Computed values

1. SrPdSb2O6 in #146: WC effective mass of electrons 1.07 m_e
2. Co2Ga2Se5 in P-3m1, at 4.5 GPa: optB88-vdW (remark: doubtful) average DOS within approximately ±0.2 eV of the Fermi level 0.340 states/eV per atom
3. CaB2F8 in #164: rev-vdW-DF2 heat of formation -3.26 eV per atom
4. zinc metagermanate in #167: hybrid DFT (HSE06) mass density 6.542 g/cm3, average nearest-neighbor distance 1.906 angstrom, lattice constant a 5.034 angstrom, lattice parameter c 12.91 angstrom, mean distance between the germanium site and the 6 closest atoms 1.898 angstrom
5. manganese diboride in #191: WC average DOS within approximately ±0.4 eV of the Fermi level 0.272 states/eV per atom, maximum local spin moment 2.175 μ_B; vs measured: ordered moment 2.6 μB (for Mn, 77 K)
6. ZrOsCoGa in #216, at the lattice parameters of ZrFeCoGa: SCAN net spin moment 0.00 μB per atom
7. HfV3Ga2C2 in P3m1: DFT (r2SCAN) volume 12.9 Å³ per atom
8. Mg3Al2S5Se in #146: SevenNet-l3i5 (machine-learned potential) heat of formation -1.22 eV per atom
9. SrCuSb in #129: DFT (r2SCAN) (remark: doubtful: differences from other cells or methods may come from unequal k-meshes, smearings or other settings) wavenumber of the lowest-lying optical phonon at the Brillouin zone centre (negative if imaginary) -34.44 cm-1
10. RuAgCu2 in #10: MACE-MPA-0 (machine-learned potential) wavenumber of the lowest-lying optical phonon at the Brillouin zone centre (negative if imaginary) 53.70 cm-1
11. BaAu2SnSeS3 in #1: HISS volume 27.6 Å³ per atom
12. HfPd9Sn2 in #123: PET-MAD-S 1.6 (machine-learned potential) volume 16.0 Å³ per atom